* Al2ScYN4 in Pmm2: PET-OMat-S (machine-learned potential) cell volume per atom 11 Å3/atom
* Ga2O3 (11-20) surface in R-3, 10.2 Å thick: DFT-PBE γ_surf 0.9 J/m²
* InN, (11-20) film, about 7 Å thick, with Sc for the outermost In: RPBE electron affinity χ 2.3 eV
* LaB5P (110) surface in P4mm, 8.9 Å thick: revPBE (remark: doubtful: it includes the strain energy of another functional's geometry) γ_surf 1.9 J/m²
* Ta2LiNaO6 in R3: HSE06@PBE computed E_gap 5.2 eV
* Pt4S3Se4Te in Pm: PBE+D3(BJ) electronic density of states near the Fermi level (within about 0.4 eV) 0.235 states/eV per atom
* baddeleyite-type NbNO (001) surface, 5.1 Å thick: DFT-PBE valence band maximum below the vacuum level 6.8 eV
* low cristobalite (SiO2), (001) facet, 5.3 Å thick: DFT (LDA) electron affinity χ 4.7 eV; vs measured: SiO2 (phase not stated): electron affinity 0.9 eV
* ZnN4H8Br2 in C2/m, neutral N-on-Br antisite, 30-atom cell: HSE06@PBE computed maximum bandgap in the neighbourhood of the Fermi energy 3.246 eV, computed HOMO-LUMO gap 3.246 eV, net spin magnetization integrated over the cell 2 μ_B, max. atomic spin moment ms 0.635 μ_B
* Ge5Si3 in Pmm2, neutral Ge monovacancy (VGe) (next to 1 Ge and 3 Si), Si-rich limit, 32-atom supercell: PET-MAD-S 1.6 (machine-learned potential) E_form 3.5 eV
* CuSrBaO3 (010) surface in Imm2, 4.0 Å thick: DFT-PBE electronic density of states near the Fermi level (within about 0.2 eV) 0.794 states/eV per atom
* Cu in I4/mmm, neutral Cu vacancy (VCu), 27-atom supercell at -0.8% equibiaxial strain parallel to (001), pure elements as reservoirs: DFT-PBE E_form 1.1 eV; vs measured: Cu (Fm-3m): vacancy formation energy 1.17 eV (monovacancy, trapping model analysis, positron annihilation)